Zn on Al's site near the interface of amorphous Al2O3 on amorphous InGa3Zn2O8 (0.2 Å into the amorphous Al2O3 from interface 2, at a site bonded to 4 O) was studied in r2SCAN (remark: one site in one model; a metastable level in HSE06; the glass itself may hold the carrier; the same calculation in HSE06 missed its lab check), where its transition level above valence band of amorphous InGa3Zn2O8 (0/-1) equals 0.64 eV.
Within r2SCAN, an O vacancy with added NH near the interface of amorphous HfO2 on amorphous InGa3Zn2O8 (0.7 Å into the a-InGa3Zn2O8 from interface 1) (remark: one site in one model; one charge is only metastable; the glass itself may hold the carrier; the passivant doesn't stay bonded at the defect; includes a wider rearrangement of the stack; the same calculation in HSE06 missed its lab check) is found to have a transition level above valence band of amorphous InGa3Zn2O8 (+5/+4) of 2.04 eV.